Calculated properties

At the rev-vdW-DF2 level, Ta(CH₃)₂Cl surface species on an Al₃Ta(110) slab with aluminum termination shows a minimum Ta(ads)-Ta(surf) bond distance of 2.60 Å, a smallest bond length between Ta of the adsorbate and Al of the surface of 2.71 Å, a smallest bond length between C of the adsorbate and Al of the surface of 2.18 Å, a smallest bond length between Cl of the adsorbate and Al of the surface of 2.43 Å, a max. Ta-C bond length (adsorbate) of 2.36 Å and a r(Ta–Cl) within the adsorbate of 2.55 Å.